Compound & Symmetry & Method & Remark & Bulk modulus [GPa] \\
\hline
V1 W1 & Pm-3m & r²SCAN & - & 259 \\
TiVPd10 & C2/m & PET-OMat-S (machine-learned potential) & - & 167 \\
Se1 Te2 Ti3 & R32 & GGA-PBEsol & - & 107 \\
Mo2 S5 Te3 Zr2 & P3m1 & r2SCAN+rVV10 & - & 41 \\
Ru7 Ta1 & Fm-3m & GFN1-xTB (tight binding) & - & 244 \\
Cr1 Hf2 N1 & P6_3/mmc & PET-OMat-S (machine-learned potential) & not the ground state & 132 \\
Cd1 Pt1 Zn7 & Fmm2 & GGA-PBEsol & - & 107 \\
Ni7Pd2 & P-62m & EAM (force field) & - & 137 \\